{"compound": "Rh(CF₃C(O)CC(CF₃)O)/Rh(211)", "method": "rev-vdW-DF2", "shortest adsorbate-surface Rh-Rh bond length [Å]": 2.53, "minimum bond length from adsorbed-species oxygen to surface rhodium [Å]": 2.06, "minimum bond length from adsorbed-species carbon to surface rhodium [Å]": 2.05, "longest oxygen-carbon bond length in the adsorbate [Å]": 1.31, "longest C–C bond in the adsorbed species [Å]": 1.54, "internal Rh-O bond length of the adsorbate [Å]": 2.08}